Relaxed structures from a DFT study of these cases:
- an O vacancy with added H near the interface of amorphous Hf0.5Zr0.5O2 on amorphous SiO2
- an O vacancy near the interface of amorphous Hf0.5Zr0.5O2 on amorphous SiO2

They can include metastable forms and reference structures, such as a clean host or a free molecule. Learned potentials proposed many of the starting structures, and made any amorphous part.

A periodic cell (HHf20O149Si35Zr20, net moment 1 μB), relaxed in r2SCAN:
225
Lattice="11 0 0 0 11 0 0 0 24.4819" pbc="T T T"
O 7.067 3.672 0.111
Si 8.036 2.353 0.211
Hf 8.056 7.342 0.159
Zr 3.279 10.727 0.265
O 0.773 8.629 0.457
O 1.223 3.285 0.564
O 7.067 1.22 0.928
Hf 4.34 7.585 0.95
O 9.353 2.782 1.094
Zr 10.635 4.669 1.17
O 1.559 0.23 1.324
O 6.267 7.972 1.285
Hf 10.795 10.216 1.267
O 8.725 5.756 1.375
O 9.07 8.682 1.458
Zr 7.332 10.074 1.536
O 3.979 0.838 1.889
O 3.396 9.227 1.934
O 9.142 0.16 2.021
Zr 2.254 2.127 2.09
O 4.223 3.295 2.445
O 0.606 5.957 2.372
O 3.418 6.686 2.505
Hf 5.704 1.907 2.678
O 7.426 2.941 2.948
O 5.87 10.794 2.931
O 0.27 9.087 2.999
O 0.301 1.69 3.053
Hf 9.336 1.928 3.139
Hf 7.849 4.93 3.067
O 9.822 4.166 3.236
Hf 1.696 7.628 3.341
O 1.798 3.664 3.436
O 7.645 9.219 3.398
O 5.91 5.428 3.495
Zr 3.89 4.952 3.623
Zr 9.418 8.284 3.581
Zr 3.711 10.458 3.555
O 2.616 1.074 3.982
O 8.285 6.627 4.127
O 8.299 0.63 4.422
Zr 0.353 5.052 4.433
O 5.466 1.698 4.649
O 10.971 7.132 4.625
O 2.764 8.79 4.59
O 2.223 6.02 4.685
Zr 6.715 10.212 4.902
Hf 1.183 2.079 5.033
O 10.042 2.443 5.24
O 7.59 4.407 5.306
O 4.712 10.236 5.257
O 3.954 3.921 5.373
O 6.188 8.263 5.434
Zr 6.586 6.298 5.489
O 9.343 9.012 5.511
O 0.362 0.241 5.649
O 4.552 6.339 5.668
O 1.322 3.943 5.889
Zr 9.309 0.386 6.157
O 10.15 5.31 6.164
Hf 4.206 8.417 6.221
Hf 4.544 2.223 6.348
O 2.518 1.684 6.64
Zr 8.925 3.685 6.569
Zr 9.91 7.303 6.62
Hf 2.843 5.232 6.653
O 7.399 10.658 6.771
O 7.92 6.67 7.055
Zr 1.042 10.124 7.151
O 8.478 1.843 7.258
O 0.683 8.111 7.292
O 2.981 9.848 7.272
O 4.99 0.621 7.561
O 6.047 2.921 7.599
O 3.235 7.074 7.588
O 9.997 10.338 7.816
O 3.514 3.746 7.981
O 5.165 8.794 7.975
O 0.071 2.99 8.116
O 1.332 5.512 8.099
Zr 6.868 0.973 8.307
O 5.697 5.761 8.443
O 8.809 4.279 8.543
Zr 1.91 2.276 8.553
O 1.149 0.363 8.746
O 9.849 6.71 8.804
Hf 1.747 7.363 9.037
Hf 4.062 10.44 8.981
Hf 7.771 6.069 9.076
Zr 10.817 4.639 9.208
Hf 5.217 3.915 9.257
Hf 4.862 7.43 9.395
O 3.49 1.412 9.552
O 8.514 1.087 9.746
O 3.159 8.712 9.663
O 6.098 10.488 9.691
Zr 10.229 10.736 9.802
O 6.9 7.678 9.858
O 0.424 8.844 9.871
O 6.048 2.181 10.12
O 3.351 6.186 10.113
O 6.937 4.564 10.274
O 1.434 3.554 10.361
O 0.803 6.179 10.614
Hf 8.045 2.891 10.657
O 8.997 9.272 10.69
O 9.885 3.698 10.941
H 8.721 6.234 10.86
Zr 10.205 7.583 10.855
O 4.051 3.78 11.007
O 10.99 0.914 11.134
Zr 7.016 9.412 11.118
O 3.902 10.682 11.32
O 5.08 8.348 11.355
Hf 4.228 1.765 11.467
Hf 2.52 5.075 11.526
Hf 0.304 2.641 11.941
Si 4.117 9.35 12.205
O 2.428 1.974 12.425
O 7.354 10.912 12.351
O 7.92 2.456 12.535
O 10.576 7.619 12.764
O 5.462 1.661 12.978
O 2.83 8.705 12.953
O 0.978 4.351 13.089
O 3.373 5.864 13.141
Si 7.017 1.261 13.167
O 7.324 8.24 13.283
O 5.122 9.777 13.438
O 0.337 1.871 13.808
Si 1.875 1.448 13.896
O 2.049 10.877 14.037
O 7.93 5.784 14.246
Si 10.841 7.558 14.346
Si 6.037 8.747 14.277
O 9.668 3.956 14.441
O 5.191 7.373 14.441
Si 2.282 9.338 14.358
Si 4.24 6.039 14.474
Si 0.222 4.51 14.551
Si 7.997 7.361 14.562
O 7.382 1.082 14.735
O 5.081 4.659 14.704
O 0.284 6.102 14.823
O 0.924 8.637 14.815
O 2.771 2.203 14.986
O 9.418 7.943 15.032
Si 8.445 4.618 15.272
O 6.78 9.625 15.443
O 3.328 9.231 15.592
O 7.191 3.754 15.841
Si 7.548 0.011 15.906
O 0.758 3.875 15.937
O 3.419 6.248 15.876
Si 5.578 3.899 16.056
O 4.91 2.445 16.353
O 9.115 10.965 16.361
Si 3.363 1.978 16.468
O 9.143 5.305 16.56
O 3.046 0.466 16.91
O 0.256 1.442 16.961
Si 3.344 9.899 17.069
Si 0.882 2.937 17.24
O 6.808 0.414 17.283
O 5.064 4.803 17.322
Si 4.175 6.172 17.314
O 2.483 2.86 17.508
O 5.267 7.35 17.538
Si 9.947 0.681 17.565
O 4.768 9.864 17.749
O 2.387 9.035 18.042
Si 8.915 5.698 18.102
O 7.593 6.557 18.225
Si 6.134 10.398 18.327
O 9.117 1.841 18.366
O 3.083 6.437 18.48
O 0.141 3.483 18.585
O 10.167 6.566 18.61
O 6.997 9.049 18.606
Si 6.426 7.532 18.657
O 10.317 10.58 18.699
O 8.696 4.366 18.979
Si 2.597 7.855 19.146
Si 9.678 3.115 19.209
O 5.904 0.186 19.702
O 1.196 7.608 19.84
Si 10.656 7.23 19.992
O 5.917 7.123 20.145
Si 9.866 10.202 20.214
O 3.644 8.347 20.298
O 9.854 8.595 20.347
O 8.386 10.745 20.561
Si 6.986 0.488 20.85
O 9.678 2.838 20.817
O 7.195 2.077 20.935
O 10.451 6.156 21.195
Si 4.743 7.54 21.189
O 10.905 10.901 21.249
Si 8.358 2.831 21.767
O 3.983 6.257 21.821
O 7.822 4.304 22.147
O 6.342 10.981 22.231
O 5.429 8.493 22.33
O 1.062 7.483 22.64
Si 0.431 0.308 22.717
O 1 1.847 22.718
O 5.221 4.199 22.825
Si 10.681 6.57 22.752
O 2.62 4.092 22.893
Si 3.9 5.129 23.005
O 1.73 10.25 23.031
O 8.561 2.028 23.177
Si 6.131 9.701 23.162
Si 6.709 4.613 23.297
O 9.449 7.438 23.276
Si 1.975 2.793 23.634
Si 1.619 8.634 23.591
O 6.783 6.153 23.686
O 10.845 5.34 23.8
O 7.51 9.309 23.927
O 10.43 10.976 23.911
O 3.194 8.574 23.972
O 3.084 1.775 24.25
O 3.939 5.912 24.413
O 5.239 10.182 24.444

A periodic cell (HHf20O149Si35Zr20, net moment 1 μB), relaxed in r2SCAN:
225
Lattice="11 0 0 0 11 0 0 0 24.4819" pbc="T T T"
O 7.065 3.668 0.106
Si 8.036 2.349 0.201
Hf 8.053 7.342 0.15
Zr 3.279 10.714 0.267
O 0.774 8.617 0.459
O 1.216 3.269 0.561
O 7.068 1.212 0.914
Hf 4.341 7.572 0.951
O 9.353 2.776 1.084
Zr 10.638 4.662 1.16
O 1.556 0.221 1.323
O 8.73 5.743 1.342
O 6.267 7.979 1.281
Hf 10.794 10.207 1.261
O 9.068 8.678 1.451
Zr 7.33 10.073 1.527
O 3.978 0.827 1.887
O 3.402 9.221 1.931
O 9.145 0.157 2.018
Zr 2.256 2.118 2.085
O 4.221 3.283 2.43
O 0.606 5.953 2.363
O 3.414 6.684 2.506
Hf 5.703 1.9 2.673
O 7.428 2.927 2.932
O 5.872 10.793 2.926
Hf 7.843 4.917 3.024
O 0.27 9.09 2.997
O 0.307 1.695 3.052
Hf 9.34 1.923 3.13
O 9.818 4.162 3.222
Hf 1.695 7.629 3.34
O 1.812 3.67 3.422
O 7.65 9.229 3.393
O 5.902 5.42 3.45
Zr 3.873 4.938 3.604
Zr 9.418 8.288 3.576
Zr 3.711 10.451 3.557
O 2.621 1.072 3.981
O 8.276 6.625 4.068
O 8.305 0.633 4.423
Zr 0.351 5.05 4.418
O 5.472 1.7 4.648
O 10.97 7.132 4.612
O 2.768 8.786 4.586
O 2.22 6.018 4.679
Zr 6.719 10.222 4.897
Hf 1.187 2.077 5.031
O 10.043 2.44 5.23
O 7.573 4.405 5.265
O 4.716 10.237 5.254
O 3.954 3.923 5.362
Zr 6.579 6.304 5.419
O 6.193 8.272 5.418
O 9.338 9.009 5.513
O 0.368 0.242 5.65
O 4.557 6.34 5.65
O 1.317 3.939 5.875
O 10.134 5.308 6.131
Zr 9.317 0.392 6.16
Hf 4.221 8.413 6.225
Hf 4.548 2.233 6.346
Zr 8.909 3.688 6.525
O 2.526 1.689 6.641
Hf 2.842 5.234 6.643
Zr 9.912 7.301 6.613
O 7.404 10.662 6.773
O 7.893 6.655 7.004
Zr 1.057 10.122 7.146
O 8.483 1.851 7.255
O 0.692 8.116 7.264
O 2.999 9.845 7.256
O 4.987 0.629 7.553
O 6.053 2.928 7.608
O 3.24 7.069 7.578
O 10.016 10.362 7.824
O 3.525 3.753 7.985
O 1.312 5.52 8.049
O 5.181 8.771 7.985
O 0.09 2.961 8.136
Zr 6.87 0.982 8.295
O 8.832 4.3 8.482
O 5.688 5.769 8.477
Zr 1.923 2.279 8.56
O 1.208 0.335 8.76
O 9.816 6.756 8.761
Hf 7.773 6.05 8.994
Hf 1.746 7.362 9.017
Hf 4.043 10.456 8.976
Zr 10.816 4.646 9.194
Hf 5.229 3.919 9.274
Hf 4.868 7.443 9.43
O 3.508 1.425 9.578
O 3.16 8.725 9.65
O 6.078 10.494 9.652
O 8.5 1.053 9.756
O 0.424 8.835 9.839
Zr 10.275 10.709 9.812
O 6.953 7.614 9.944
O 6.049 2.186 10.148
O 3.349 6.212 10.12
O 6.999 4.554 10.263
O 1.448 3.562 10.365
O 0.805 6.135 10.526
Hf 8.043 2.842 10.692
O 9.035 9.274 10.755
O 9.868 3.69 10.932
Zr 10.217 7.561 10.857
O 4.059 3.81 11.019
O 10.993 0.934 11.127
Zr 7.027 9.439 11.052
O 5.075 8.404 11.364
O 3.918 10.716 11.376
Hf 4.23 1.789 11.495
Hf 2.517 5.105 11.534
Hf 0.311 2.666 11.927
H 8.764 6.558 12.216
Si 4.136 9.389 12.263
O 7.294 10.899 12.33
O 2.425 2.017 12.444
O 7.925 2.417 12.576
O 0.15 7.606 12.606
O 5.456 1.676 13.02
O 2.847 8.745 13.006
O 0.953 4.397 13.077
O 3.411 5.899 13.14
O 7.194 8.206 13.108
Si 6.998 1.228 13.192
Si 8.298 7.087 13.545
O 5.128 9.768 13.529
O 0.32 1.925 13.809
Si 1.858 1.495 13.912
O 2.029 10.924 14.05
Si -0.001 7.563 14.195
O 7.634 5.866 14.347
Si 6.073 8.695 14.262
O 9.594 4.193 14.361
Si 2.26 9.39 14.389
Si 0.197 4.58 14.54
Si 4.258 6.037 14.493
O 5.282 7.325 14.532
O 9.404 7.808 14.461
O 7.383 0.947 14.737
O 5.032 4.618 14.725
O 0.388 6.156 14.852
O 0.882 8.721 14.863
O 2.764 2.227 15.008
Si 8.36 4.737 15.282
O 6.973 9.403 15.412
O 3.298 9.267 15.623
O 7.179 3.779 15.867
O 0.654 3.859 15.911
O 3.416 6.269 15.879
Si 7.627 10.855 15.879
Si 5.56 3.895 16.084
O 9.191 10.889 16.337
O 4.909 2.436 16.396
Si 3.352 1.999 16.491
O 9.108 5.404 16.541
O 3.032 0.497 16.964
O 0.271 1.427 16.956
Si 3.327 9.926 17.099
O 6.867 0.277 17.233
Si 0.853 2.942 17.22
O 5.034 4.806 17.339
Si 4.15 6.179 17.328
O 2.455 2.913 17.489
Si 9.971 0.647 17.552
O 5.247 7.344 17.585
O 4.771 9.862 17.732
Si 8.895 5.706 18.104
O 2.378 9.066 18.08
O 9.114 1.805 18.335
O 7.57 6.543 18.286
Si 6.139 10.365 18.328
O 3.042 6.449 18.48
O 0.116 3.475 18.569
O 10.153 6.556 18.623
Si 6.393 7.499 18.716
O 6.957 9.017 18.701
O 10.333 10.562 18.702
O 8.671 4.335 18.92
Si 9.652 3.091 19.176
Si 2.576 7.865 19.162
O 5.915 0.235 19.653
O 1.171 7.63 19.851
Si 10.636 7.231 20
O 5.88 7.062 20.192
Si 9.86 10.196 20.213
O 3.631 8.34 20.316
O 9.821 8.589 20.354
O 8.389 10.77 20.543
Si 6.978 0.498 20.827
O 9.653 2.832 20.788
O 7.171 2.087 20.943
O 10.443 6.15 21.197
Si 4.712 7.522 21.219
O 10.906 10.884 21.249
Si 8.348 2.834 21.758
O 3.934 6.254 21.852
O 7.82 4.309 22.145
O 6.325 10.955 22.189
O 5.412 8.476 22.348
O 1.062 7.475 22.639
Si 0.43 0.293 22.715
O 0.996 1.832 22.715
O 5.217 4.199 22.82
Si 10.683 6.561 22.752
O 2.614 4.074 22.898
Si 3.887 5.113 23.021
O 1.73 10.237 23.033
O 8.561 2.03 23.166
Si 6.125 9.696 23.151
Si 6.704 4.613 23.294
O 9.453 7.431 23.277
Si 1.968 2.776 23.634
Si 1.62 8.622 23.593
O 6.772 6.153 23.687
O 10.854 5.329 23.791
O 7.507 9.308 23.914
O 10.425 10.963 23.906
O 3.195 8.558 23.976
O 3.079 1.762 24.252
O 3.937 5.885 24.436
O 5.239 10.194 24.43

A periodic cell (HHf20O149Si35Zr20, charge -1), relaxed in r2SCAN:
225
Lattice="11 0 0 0 11 0 0 0 24.4819" pbc="T T T"
O 7.061 3.675 0.083
Si 8.03 2.356 0.193
Hf 8.048 7.347 0.161
Zr 3.279 10.726 0.268
O 0.764 8.63 0.459
O 1.212 3.268 0.556
O 7.063 1.221 0.9
Hf 4.329 7.577 0.96
O 9.347 2.781 1.073
Zr 10.63 4.665 1.164
O 1.551 0.236 1.303
O 8.722 5.748 1.342
O 6.256 7.98 1.268
Hf 10.788 10.225 1.267
O 9.063 8.69 1.448
Zr 7.327 10.092 1.528
O 3.972 0.844 1.883
O 3.415 9.242 1.92
O 9.134 0.168 2.013
Zr 2.247 2.128 2.095
O 0.609 5.951 2.347
O 4.203 3.299 2.441
O 3.404 6.7 2.511
Hf 5.689 1.921 2.69
O 7.422 2.937 2.92
O 5.87 10.817 2.928
O 0.296 1.687 3.038
Hf 7.837 4.928 3.042
O 0.267 9.114 2.992
Hf 9.333 1.934 3.136
O 9.815 4.165 3.214
Hf 1.68 7.64 3.349
O 1.787 3.666 3.429
O 5.895 5.424 3.444
O 7.634 9.241 3.381
Zr 3.878 4.96 3.629
Zr 9.413 8.313 3.588
Zr 3.714 10.462 3.561
O 2.607 1.073 3.974
O 8.27 6.647 4.061
O 8.299 0.647 4.423
Zr 0.347 5.062 4.418
O 10.971 7.15 4.585
O 2.769 8.801 4.571
O 5.451 1.73 4.655
O 2.215 6.029 4.683
Zr 6.721 10.228 4.903
Hf 1.182 2.087 5.036
O 10.044 2.448 5.223
O 7.583 4.417 5.253
O 4.72 10.248 5.251
O 3.928 3.93 5.366
Zr 6.592 6.319 5.446
O 6.188 8.281 5.404
O 9.321 9.047 5.502
O 0.362 0.251 5.638
O 4.563 6.339 5.653
O 1.297 3.949 5.882
O 10.121 5.332 6.098
Zr 9.315 0.399 6.168
Hf 4.22 8.416 6.23
Hf 4.535 2.257 6.373
Zr 8.921 3.7 6.532
O 2.513 1.702 6.638
Zr 9.898 7.312 6.63
Hf 2.818 5.245 6.669
O 7.398 10.673 6.777
O 7.878 6.674 7.009
Zr 1.064 10.135 7.137
O 0.718 8.138 7.226
O 3.008 9.859 7.238
O 8.476 1.863 7.255
O 4.981 0.644 7.553
O 6.051 2.94 7.625
O 3.233 7.078 7.576
O 10.023 10.376 7.821
O 3.523 3.758 7.985
O 5.184 8.774 7.971
O 1.297 5.527 8.056
O 0.068 2.96 8.172
Zr 6.868 0.993 8.306
O 8.849 4.341 8.45
O 5.689 5.778 8.521
Zr 1.891 2.305 8.563
O 9.845 6.86 8.68
O 1.231 0.337 8.757
Hf 7.839 6.067 9.045
Hf 1.722 7.384 9.016
Hf 4.021 10.476 8.971
Hf 5.239 3.938 9.291
Zr 10.781 4.69 9.272
Hf 4.875 7.456 9.431
O 3.49 1.431 9.588
O 3.161 8.741 9.64
O 6.056 10.499 9.642
O 8.474 1.039 9.773
O 0.431 8.855 9.837
Zr 10.313 10.672 9.821
O 6.957 7.64 9.949
O 3.353 6.233 10.131
O 6.028 2.175 10.17
O 7.015 4.521 10.262
O 1.457 3.57 10.393
O 0.821 6.143 10.518
Hf 8.03 2.814 10.734
O 9.034 9.283 10.759
O 9.875 3.578 10.947
Zr 10.164 7.516 10.852
O 4.059 3.823 11.033
Zr 7.034 9.459 11.032
O 0.025 0.882 11.156
O 5.077 8.412 11.371
O 3.926 10.724 11.396
Hf 4.237 1.795 11.489
Hf 2.511 5.124 11.53
Hf 0.339 2.627 11.933
H 8.709 6.508 12.077
Si 4.143 9.393 12.272
O 7.261 10.901 12.349
O 2.438 1.996 12.462
O 7.885 2.422 12.625
O 0.18 7.518 12.588
O 2.844 8.747 13.001
O 5.422 1.67 13.057
O 0.958 4.377 13.092
O 7.193 8.202 13.079
Si 6.963 1.222 13.22
O 3.409 5.904 13.155
Si 8.313 7.067 13.442
O 5.121 9.748 13.56
O 0.336 1.912 13.834
Si 1.873 1.483 13.927
O 2.041 10.915 14.092
O 7.65 5.83 14.239
Si 0.001 7.521 14.166
Si 6.095 8.674 14.251
O 9.61 4.166 14.398
O 9.401 7.763 14.408
Si 2.248 9.37 14.385
Si 4.267 6.032 14.497
O 5.311 7.303 14.544
Si 0.211 4.561 14.553
O 5.028 4.605 14.732
O 7.364 0.934 14.761
O 0.862 8.702 14.834
O 0.394 6.136 14.878
O 2.78 2.223 15.02
Si 8.355 4.758 15.248
O 7 9.376 15.406
O 3.273 9.224 15.63
O 0.67 3.848 15.936
O 7.189 3.795 15.86
O 3.438 6.268 15.895
Si 7.64 10.828 15.877
Si 5.571 3.887 16.082
O 9.209 10.873 16.323
O 4.937 2.421 16.4
Si 3.381 1.983 16.493
O 9.045 5.5 16.504
O 3.071 0.478 16.963
O 0.3 1.399 16.956
Si 3.337 9.903 17.091
O 6.894 0.237 17.245
Si 0.883 2.914 17.227
O 5.04 4.784 17.348
Si 4.176 6.169 17.337
Si 9.992 0.624 17.539
O 2.484 2.886 17.503
O 5.3 7.307 17.596
O 4.79 9.816 17.707
Si 8.914 5.71 18.087
O 2.384 9.072 18.095
O 9.136 1.779 18.324
Si 6.141 10.338 18.329
O 7.614 6.538 18.413
O 3.073 6.459 18.491
O 0.153 3.432 18.586
O 10.196 6.528 18.608
O 6.955 9.001 18.745
O 10.346 10.538 18.691
O 8.706 4.306 18.847
Si 6.406 7.48 18.763
Si 9.673 3.068 19.16
Si 2.587 7.869 19.171
O 5.902 0.226 19.641
O 1.183 7.617 19.857
Si 10.647 7.216 19.992
O 5.856 7.046 20.223
Si 9.862 10.184 20.202
O 3.629 8.356 20.329
O 9.826 8.575 20.336
O 8.387 10.761 20.518
Si 6.977 0.489 20.809
O 9.644 2.835 20.774
O 7.17 2.077 20.922
O 10.441 6.147 21.196
Si 4.694 7.528 21.243
O 10.896 10.879 21.243
Si 8.338 2.834 21.744
O 3.899 6.268 21.867
O 7.802 4.309 22.115
O 6.33 10.947 22.173
O 5.403 8.481 22.362
O 1.048 7.483 22.641
Si 0.422 0.292 22.711
O 0.987 1.833 22.707
O 5.207 4.215 22.805
Si 10.672 6.565 22.753
O 2.603 4.077 22.895
Si 3.873 5.118 23.029
O 1.723 10.239 23.024
O 8.554 2.037 23.152
Si 6.126 9.703 23.155
Si 6.699 4.623 23.276
O 9.439 7.434 23.272
Si 1.962 2.774 23.631
Si 1.611 8.629 23.596
O 6.777 6.162 23.668
O 10.844 5.331 23.787
O 7.506 9.317 23.913
O 10.415 10.965 23.899
O 3.186 8.56 23.975
O 3.084 1.764 24.225
O 3.931 5.883 24.445
O 5.239 10.216 24.421

A periodic cell (HHf20O149Si35Zr20, charge +1), relaxed in r2SCAN:
225
Lattice="11 0 0 0 11 0 0 0 24.4819" pbc="T T T"
O 7.066 3.735 0.089
Hf 8.033 7.372 0.103
Si 8.011 2.407 0.194
Zr 3.285 10.766 0.249
O 0.77 8.691 0.437
O 1.223 3.309 0.55
O 7.047 1.285 0.94
Hf 4.331 7.599 0.93
O 9.33 2.832 1.083
Zr 10.644 4.684 1.142
O 6.25 7.983 1.228
Hf 10.802 10.299 1.23
O 1.584 0.276 1.297
O 9.068 8.761 1.345
O 8.717 5.891 1.468
Zr 7.294 10.117 1.466
O 3.994 0.87 1.886
O 9.114 0.186 1.977
O 3.35 9.231 1.957
Zr 2.269 2.157 2.069
O 0.654 5.962 2.308
O 4.244 3.344 2.485
O 3.45 6.702 2.516
Hf 5.708 1.943 2.715
O 0.25 9.129 2.933
O 5.858 10.803 2.936
O 0.281 1.693 2.997
O 7.419 3.015 2.978
Hf 9.308 1.942 3.087
Hf 7.89 4.994 3.144
O 9.835 4.187 3.223
Hf 1.711 7.695 3.273
O 7.576 9.144 3.274
O 1.78 3.659 3.432
Zr 9.377 8.272 3.36
Zr 3.725 10.48 3.546
O 5.953 5.465 3.613
Zr 3.92 5.007 3.667
O 2.603 1.076 3.962
O 8.225 0.635 4.342
O 8.35 6.656 4.282
Zr 0.393 5.07 4.359
O 10.962 7.18 4.463
O 2.71 8.815 4.611
O 5.396 1.701 4.665
O 2.208 6.045 4.678
Zr 6.726 10.12 4.849
Hf 1.161 2.063 4.989
O 10.028 2.383 5.189
O 9.275 9.117 5.279
O 4.721 10.176 5.252
O 3.897 3.906 5.401
O 7.64 4.417 5.407
O 6.192 8.188 5.469
O 0.33 0.217 5.573
Zr 6.539 6.223 5.614
O 4.494 6.318 5.63
O 1.266 3.922 5.873
Zr 9.252 0.398 6.059
O 10.186 5.364 6.06
Hf 4.182 8.376 6.203
Zr 9.843 7.381 6.253
Hf 4.474 2.199 6.366
O 2.451 1.642 6.641
Zr 9.071 3.672 6.555
Hf 2.768 5.18 6.651
O 7.343 10.68 6.71
O 8.061 6.758 7.073
Zr 0.958 10.101 7.072
O 8.431 1.86 7.189
O 0.498 8.057 7.23
O 2.875 9.693 7.393
O 4.9 0.57 7.58
O 5.93 2.907 7.633
O 3.202 7.014 7.554
O 9.928 10.304 7.7
O 3.428 3.694 8.021
O 5.146 8.723 7.967
O 0.056 3.006 8.146
O 1.234 5.538 8.103
Zr 6.803 1.021 8.233
O 5.774 5.723 8.198
O 8.834 4.253 8.498
O 1.021 0.362 8.634
Zr 1.867 2.225 8.572
Hf 7.739 5.962 8.918
Hf 1.716 7.418 8.896
Hf 4.056 10.333 9.009
Hf 5.102 3.987 9.335
Zr 10.837 4.622 9.342
Hf 4.919 7.336 9.402
O 3.361 1.23 9.618
O 9.639 6.412 9.617
O 6.126 10.468 9.613
O 8.453 1.113 9.691
Zr 10.184 10.826 9.675
O 6.975 7.548 9.849
O 3.237 8.503 9.75
O 0.462 8.894 9.753
O 3.781 5.785 10.035
O 5.979 2.199 10.116
O 6.911 4.612 10.298
O 1.402 3.561 10.409
O 1.083 6.296 10.586
O 9.081 9.325 10.586
Hf 7.966 2.85 10.682
Zr 7.086 9.391 10.94
O 10.976 0.955 11.034
O 9.811 3.686 11.007
Zr 10.389 7.741 10.974
O 4.007 3.619 11.111
O 5.233 8.244 11.389
O 4.035 10.522 11.372
Hf 4.191 1.632 11.498
Hf 2.586 5.051 11.534
H 7.835 6.567 11.825
Hf 0.27 2.615 11.989
O 8.425 7.221 12.234
Si 4.296 9.23 12.316
O 2.381 1.86 12.439
O 7.435 10.699 12.366
O 7.899 2.268 12.516
O 0.166 7.787 12.741
O 5.476 1.445 12.955
O 0.964 4.343 13.089
O 3.415 5.851 13.137
O 2.986 8.654 13.078
Si 7.026 1.052 13.171
O 5.35 9.6 13.52
O 0.296 1.822 13.824
Si 1.833 1.368 13.924
Si 8.092 7.378 13.915
O 1.973 10.793 14.052
Si 10.979 7.608 14.323
O 9.595 4.054 14.384
O 7.766 5.868 14.387
Si 6.203 8.561 14.436
Si 2.357 9.3 14.445
Si 0.174 4.533 14.538
Si 4.239 5.97 14.514
O 5.257 7.246 14.552
O 9.415 7.998 14.602
O 7.367 0.885 14.736
O 5.016 4.553 14.717
O 0.235 6.117 14.817
O 2.753 2.118 14.995
O 1.042 8.578 15.026
Si 8.396 4.678 15.301
O 3.448 9.297 15.634
O 6.876 9.441 15.638
O 7.179 3.746 15.853
O 0.698 3.856 15.9
O 3.387 6.206 15.891
Si 7.583 10.893 15.974
Si 5.563 3.858 16.085
O 4.897 2.407 16.39
O 9.155 10.933 16.391
Si 3.342 1.962 16.492
O 9.151 5.304 16.578
O 3.013 0.475 17.001
O 0.262 1.448 16.974
Si 3.358 9.916 17.129
Si 0.863 2.955 17.227
O 6.836 0.379 17.318
O 5.06 4.795 17.331
Si 4.152 6.154 17.332
O 2.466 2.908 17.476
Si 9.963 0.682 17.587
O 5.225 7.353 17.562
O 4.754 9.884 17.854
O 2.373 9.008 18.025
Si 8.89 5.707 18.113
O 7.549 6.544 18.199
O 9.126 1.846 18.378
Si 6.145 10.396 18.382
O 3.056 6.411 18.495
O 0.129 3.517 18.567
O 10.123 6.604 18.616
Si 6.399 7.522 18.672
O 6.985 9.035 18.668
O 10.319 10.58 18.72
O 8.684 4.377 18.995
Si 2.579 7.842 19.14
Si 9.679 3.132 19.207
O 5.919 0.214 19.736
O 1.177 7.619 19.839
Si 10.637 7.25 19.993
O 5.901 7.102 20.162
Si 9.865 10.216 20.233
O 3.628 8.354 20.282
O 9.845 8.611 20.382
O 8.395 10.771 20.607
O 9.7 2.859 20.819
Si 6.998 0.53 20.873
O 7.209 2.118 20.928
O 10.451 6.165 21.19
Si 4.725 7.562 21.18
O 10.929 10.923 21.236
Si 8.374 2.866 21.757
O 3.958 6.299 21.837
O 7.837 4.341 22.126
O 6.329 0.051 22.257
O 5.399 8.549 22.304
O 1.07 7.5 22.645
Si 0.455 0.35 22.689
O 1.029 1.883 22.69
Si 10.682 6.597 22.736
O 5.218 4.226 22.791
O 2.617 4.129 22.887
Si 3.9 5.155 22.996
O 1.749 10.287 23.017
Si 6.11 9.741 23.139
O 8.551 2.065 23.174
Si 6.706 4.646 23.254
O 9.453 7.469 23.255
Si 1.986 2.825 23.617
O 6.777 6.191 23.627
Si 1.621 8.671 23.575
O 10.816 5.364 23.791
O 10.445 0.045 23.883
O 7.495 9.335 23.884
O 3.196 8.61 23.973
O 3.099 1.817 24.249
O 3.949 5.922 24.417
O 5.254 10.211 24.462
